Calculated properties

## Y<sub>3</sub>ZrO<sub>6</sub> in R-3, (21-34) facet, terminated by Y over YO<sub>2</sub>, Y and Zr<sub>2</sub>O<sub>8</sub>, from the bulk band edges
r2SCAN meta-GGA results
CBM depth below vacuum: 2.84 eV